Computed values

When CaHf₂Ir₃ (P4/mmm) is calculated with r2SCAN, the bulk modulus of elasticity is 143 GPa.
We ran r2SCAN+rVV10 on (CO₂)(Cl₂) (C2/m) and found that its distance between the nearest carbon and oxygen atoms is 1.16 Å and its distance between nearest chlorine atoms is 1.99 Å.
When Sr3Ca4Sn4 (Immm) is calculated with r2SCAN, the energy separation ΔE to the next valence band is 0.11 eV.
When Ra₃Sc₂UO₉ (P-3m1) is calculated with r2SCAN, the E_hull is 0.0 meV atom⁻¹, the cohesive energy per atom is 6.36 eV/atom, the ρ is 8.23 g/cm³ and the formation enthalpy with spin-orbit coupling is -3.479 eV/atom.